Computed values

We ran DFT (r2SCAN) on the Be(Ga)-Ca(Ga) associate in beta-gallium oxide (charge 0, at a 6-fold site of Ga and a 4-fold site of Ga, C1 symmetry, local vibrational mode: the highest of 2) (remark: its lab check passed, but had no case like this) and found that its harmonic frequency is 923 cm^-1 and its harmonic LVM frequency with one ¹⁶O located 1.56 Å from the defect Be replaced by ¹⁸O is 914 cm^-1.

When an ordered monolayer of the phosphonic acid C6H7O3P (R-PO(OH)2 → RPO3H* + ½ H2, R = phenyl) on bare Cu(110) (4.46 molecules per nm², 2 per cell) is calculated with BEEF-vdW on rev-vdW-DF2 geometries (remark: this kind of calculation missed its lab check; such changes were mostly too negative; a thicker slab binds a little more weakly; a proton has passed between the heads, so the equation gives their average form), the change in work function after coating (Δφ) is -1.15 eV.

We ran DFT (PBEsol) on the 8-formula-unit perovskite BaTiO3 cell containing 2 In in place of Ti and 1 vacant O site (lowest arrangement found, stress-free, space group P1, pseudocubic axes a ≤ b ≤ c) (remark: not checked against measurements; includes local shifts around the defects) and found that its mean polar displacement Δ_Ti along a is 0.099 Å, its average polar displacement of Ti along b is 0.098 Å and its c component of the average Ti polar displacement is 0.041 Å.

We ran PBEsol (partly with r²SCAN force constants) + T-matrix and Boltzmann transport on the Nb(Si) defect in 4H-silicon carbide in P63mc, no. 186 (4H polytype, quasi-cubic (k) Si site, charge -1, 2 unpaired electrons, no free-carrier scattering, 1e20 defects/cm³) (remark: the same calculation in r2SCAN missed its lab check on dopants that give free carriers; leaves out scattering by the defect's spin or reorientation; rough, as its electronic state depends on the k-points; sensitive to a small gap between the defect's levels) and found that its average defect scattering rate of 2 THz phonons from mass contrast alone is 0.54 ns⁻¹, its average defect scattering rate of 3 THz phonons from mass contrast alone is 3.8 ns⁻¹, its average defect scattering rate of 4 THz phonons from mass contrast alone is 21 ns⁻¹, its average defect scattering rate of 6 THz phonons from mass contrast alone is 290 ns⁻¹, its average defect scattering rate of 8 THz phonons from mass contrast alone is 77 ns⁻¹ and its average defect scattering rate of 12 THz phonons from mass contrast alone is 58 ns⁻¹.

When interstitial C next to a vacancy of Si in PdSi in Pnma is calculated with DFT (r2SCAN) (remark: not checked against measurements; a lower pair with a displaced host atom isn't counted; only metastable, as the same atoms are lower as a pair), the ΔE_f relative to the most stable C site (Pd-rich limit set by E_f = 0 for a native defect) is 0.27 eV, the ΔE_f relative to the most stable C site (Si-rich limit set by E_f = 0 for a native defect) is 3.29 eV and the formation energy relative to the most stable C site, at the midpoint of the chemical potential range is 1.78 eV.

We ran RPBE-D3//r²SCAN+rVV10 on Si2H6 adsorbed on CH3-terminated Si(111), with one CH3 on each top Si atom (coverage 0.87 per nm², intact) (remark: not checked against measurements) and found that its electronic adsorption energy ΔE_ads, exothermic negative is -0.22 eV.

We ran harmonic transition-state theory on rev-vdW-DF2 on the reaction Ni(iPr-amd)2* → Ni(CH3CH(CH3)NC(CH2)NCH(CH3)CH3)(iPr-amd)* + H* on Ni/Si-terminated NiSi(111) precovered with 0.6 iPr-amd per nm² (1.54 nm² cell, iPr-amd: N,N'-diisopropylacetamidinate) (remark: this method missed its lab check on clean surfaces' barriers; the surface itself rearranges; may be too fast, as any rise to the separated fragments isn't counted) and found that its 200 °C forward rate constant, log10(k/s⁻¹) is -2.4, its 300 °C forward rate constant, log10(k/s⁻¹) is 0.3 and its 400 °C forward rate constant, log10(k/s⁻¹) is 2.3.

We ran optB88-vdW on rev-vdW-DF2 geometries on an ordered monolayer of the phosphonic acid C8H19O3P (R-PO(OH)2 → RPO3H* + ½ H2, R = octyl) on bare WC(0001), ending in W (4.55 molecules per nm², 1 per cell) (remark: this kind of calculation missed its lab check; such changes were mostly too negative; noisy by about 0.05 eV) and found that its change in work function after coating (Δφ) is -2.88 eV.

We ran DD-PBE0 on HSE06 geometries on Mn on B's site in BN in F-43m (charge -1, spin 5/2, about Td symmetry, nucleus: N with 4 B at 1.54 to 1.57 Å, 3.99 Å from the atom with the most spin, mean of 12 alike) and found that its isotropic hyperfine parameter A_iso of ¹⁴N is 0.90 MHz, its axial part b of the ¹⁴N hyperfine interaction (A∥ = a_iso + 2b) is 0.16 MHz, its ¹⁴N nuclear quadrupole coupling constant is -0.54 MHz and its net unpaired spin inside the atomic Voronoi polyhedron is 0.007 electrons.

We ran DFT (r2SCAN) on O on N's site next to S on N's site in wurtzite AlN in P63mc (in its lowest form at each charge) (remark: the pair may not be bound; its two charges lie on unlike sites or axes; not checked against measurements) and found that its ε(0/2+) − E_v is 3.77 eV, its pressure coefficient of the (+2/0) transition level relative to the valence band maximum is 16 meV/GPa and its shift per unit pressure of the (+2/0) trap depth measured from the conduction band edge, E_C − E_T is 26 meV/GPa.

When the forward step Ta(N(CH3)2)5(NH3)* → Ta(N(CH3)2)5(NH2)* + H* over ε-phase TaN(10-11), N-terminated is calculated with rev-vdW-DF2 (remark: further bonds break past the saddle), the N-H bond length in the transition state (breaking bond) is 1.30 Å, the imaginary frequency of the transition state (magnitude, rigid slab) is 1228 cm^-1, the transition-state net Bader charge of the adsorbate is -0.36 e and the zero-point energy correction to the forward activation energy is -0.15 eV.

When C on O's site in α-Al2O3 in R-3c (net spin 2 μB at charge 0 and 1 μB at charge -1) is calculated with HISS (remark: this method missed its lab check), the ε(-/0) − E_v is 4.42 eV and the E_c − ε(-/0) is 5.02 eV.

When gaseous SiMe(NH2)2 (name: diamido(methyl)silicon) is calculated with G0W0@ωB97X-D3(BJ)//ωB97X-D3(BJ) (remark: not checked against measurements), the negative of the energy of occupied level 13 relative to vacuum, counted from the highest, degenerate levels grouped is 17.1 eV, the negative of the energy of occupied level 14 relative to vacuum, counted from the highest, degenerate levels grouped is 22.3 eV, the negative of the energy of occupied level 15 relative to vacuum, counted from the highest, degenerate levels grouped is 26.3 eV and the negative of the energy of occupied level 16 relative to vacuum, counted from the highest, degenerate levels grouped is 26.9 eV.

We ran DFT (r2SCAN) on interstitial oxygen near the interface between SiO2 and Si(001) (0.4 Å into the Si from interface 1, bonded to 2 Si at charge +2, bonded to 2 Si at charge -2) (remark: one site in one model; includes a wider rearrangement of the stack; its rebonding leaves an atom further out short of a bond; the defect moves or rebonds away from this site; the same calculation in HSE06 missed its lab check) and found that its U_eff = E(q+1) + E(q−1) − 2E(q) at q = -1 is -1.79 eV.

We ran DFT (r2SCAN) on an isolated [100] wire in vacuum, 1.21 nm in diameter, of niobium phosphide in I41md, no. 109 (24 atoms per repeat, as Nb12P12, 300 K, current along the wire) (remark: not checked against measurements; magnetic here, unlike the bulk, perhaps spuriously; functionals differ widely on its moments; another spin state competes) and found that its ballistic conductance for a Fermi level shift of -0.2 eV is 4.82 G₀, its ballistic conductance for a Fermi level shift of -0.1 eV is 5.22 G₀, its ballistic conductance for a Fermi level shift of +0.1 eV is 5.52 G₀ and its ballistic conductance for a Fermi level shift of +0.2 eV is 5.79 G₀.

When Li_Ga at an a-type edge threading dislocation in gallium nitride in P63mc, no. 186 (Burgers vector 1/3⟨11-20⟩, line along [0001], glide plane (1-100), core structure: 8 ring, one defect per 10.4 Å of line) is calculated with HSE06 on r²SCAN geometries (remark: the same calculation in r2SCAN missed its lab check in Si; the clean core has a lower form, which was corrected for), the binding energy to the dislocation in charge state -2 (positive = attractive) is 1.54 eV, the binding energy to the dislocation in charge state 0 (positive = attractive) is 2.66 eV and the binding energy to the dislocation in charge state -1 (positive = attractive) is 1.84 eV.